At the revTPSS level, rutile SnO2 [P42/mnm] (-1% biaxial strain in the (001) plane) shows a calculated band gap of 0.9 eV. Experimentally, unstrained SnO2 (P42/mnm) has a band gap of 3.5 eV (approximate).
At the HSE06@PBE level, GeSi3 [P-4m2] shows a calculated band gap of 0.9 eV.
According to GW (G0W0 from PBE), cubic AlAs (at 6 GPa) has a calculated band gap of 1.9 eV. As measured, AlAs (F-43m) at ambient pressure has a band gap of 2.15 eV (300 K).
At the AM05 level, zinc-blende InP shows a calculated band gap of 0.6 eV. When InP (F-43m) is measured, the band gap is 1.3 eV (p-type).